## Pb5Zr4TiO15 (lead zirconium titanium oxide) (space group Cm), V(Pb) center, site 2a at -0.0 0 0.8
r2SCAN with HSE06 band edges results
number of unpaired electrons in the -1 charge state: 1
number of unpaired electrons in the -2 charge state: 0.00

## BeTe (space group F-43m), interstitial Te
r2SCAN with HSE06 band edges results
number of unpaired electrons in the +2 charge state: 0.00
number of unpaired electrons in the +1 charge state: 1
number of unpaired electrons in the 0 charge state: 0.00

## La3ZnAlS7 (space group P63), Zn vacancy
r2SCAN with HSE06 band edges results
number of unpaired electrons in the +2 charge state: 0.00
number of unpaired electrons in the +1 charge state: 1
number of unpaired electrons in the 0 charge state: 0.00
number of unpaired electrons in the -2 charge state: 0.00

## K3Na2SnP3 (potassium sodium tin phosphide) (space group Cmce), Na(Sn) center
r2SCAN+rVV10 with HSE06 band edges results
remark: further charges may be stable
number of unpaired electrons in the +2 charge state: 1
number of unpaired electrons in the +1 charge state: 0.00
number of unpaired electrons in the -1 charge state: 2
number of unpaired electrons in the -2 charge state: 1
number of unpaired electrons in the -3 charge state: 0.00

## perovskite BaZrS3 (space group Pnma), V on Zr's site
r2SCAN+rVV10 with HSE06 band edges results
number of unpaired electrons in the +1 charge state: 0.00
number of unpaired electrons in the 0 charge state: 1
number of unpaired electrons in the -1 charge state: 2
number of unpaired electrons in the -2 charge state: 3

## Cu2MgSnSe4 (copper magnesium tin selenide) (space group I-4), Cu(Mg) center
r2SCAN with HSE06 band edges results
remark: further charges may be stable
number of unpaired electrons in the 0 charge state: 1
number of unpaired electrons in the -1 charge state: 0.00

## Mg3ZnO4 (magnesium zinc oxide) (space group Pmmm), V(Mg) center, site 1a at 0 0 0
r2SCAN with HSE06 band edges results
remark: further charges may be stable
number of unpaired electrons in the -1 charge state: 1
number of unpaired electrons in the -2 charge state: 0.00

## Mg2TeSe (space group I-42d), F(Se) center
r2SCAN+rVV10 with HSE06 band edges results
number of unpaired electrons in the +1 charge state: 0.00
number of unpaired electrons in the 0 charge state: 1
number of unpaired electrons in the -1 charge state: 0.00

## CaY2O4 (calcium yttrium oxide) (space group Cmcm), V(Y) center
r2SCAN with HSE06 band edges results
remark: further charges may be stable
number of unpaired electrons in the +3 charge state: 0.00
number of unpaired electrons in the +2 charge state: 1
number of unpaired electrons in the +1 charge state: 0.00
number of unpaired electrons in the -2 charge state: 1
number of unpaired electrons in the -3 charge state: 0.00

## Al4CO4 (space group Cmc21), Si on Al's site, site 8b at 0.23 0.34 0.79
r2SCAN with HSE06 band edges results
number of unpaired electrons in the +1 charge state: 0.00
number of unpaired electrons in the 0 charge state: 1
number of unpaired electrons in the -1 charge state: 0.00

## SrSc2S4 (space group Pnma), Zr on Sc's site, site 4c at 0.08 0.25 0.9
r2SCAN with HSE06 band edges results
remark: further charges may be stable
number of unpaired electrons in the +1 charge state: 0.00
number of unpaired electrons in the 0 charge state: 1

## MgCdTe2 (space group P-4m2), Li on Cd's site
r2SCAN+rVV10 with HSE06 band edges results
remark: further charges may be stable
number of unpaired electrons in the 0 charge state: 1
number of unpaired electrons in the -1 charge state: 0.00